DFT results

r2SCAN predicts that the (1 0 0) face of SrMg2In6 (Immm) (film thickness 4.4 Å) has a mean distance to the nearest neighbour of 2.959 Å, a distance between the film's outermost nuclei of 3.717 Å and a shortest distance between two atoms of 2.868 Å.
PBEsol gives the (1 0 0) face of SmCoGe (Pnma) (film thickness 3.6 Å) (remark: doubtful) a mean distance to the nearest neighbour of 2.366 Å, a distance between the film's outermost nuclei of 2.287 Å and a shortest distance between two atoms of 2.330 Å.
r2SCAN gives the (0 1 0) face of RaN2 (C2/c) (film thickness 4.5 Å) a mean distance to the nearest neighbour of 1.751 Å, a distance between the film's outermost nuclei of 2.856 Å and a shortest distance between two atoms of 1.229 Å.
r²SCAN+rVV10 gives a 2D slab of Co3NiO8 (R-3m) (1-layer) a mean distance to the nearest neighbour of 1.857 Å, a height between the outermost atoms of 1.888 Å and a lattice constant a of 5.558 Å.